Simulation summary

HSE06+D3 predicts that Sr2MgBr6 in R-3 has a V/N of 30.5 Å³/atom. r2SCAN0 predicts that NaMgCl$_{3}$ in R$\bar{3}$ has an enthalpy of formation of -2.17 eV per atom. GGA-PBE predicts that ZrMnSb in F$\bar{4}$3m has a volumetric mass density of 7.23 g/cm^3, an energy relative to competing phases of 273 meV atom⁻¹, a cohesive energy per atom of 4.48 eV per atom and an electronic DOS g(E$_{F}$) of 1.39 per eV per atom. In the lab, AgF (rocksalt, Fm-3m) shows a band gap of 2.8 eV (indirect). HSE predicts that AgF in F-43m has a calculated band gap of 1.89 eV.